DFT results

Y₂AsBr₂ (R3̄m, No. 166); vdW-DF3-opt2; formation energy -1.78 eV per atom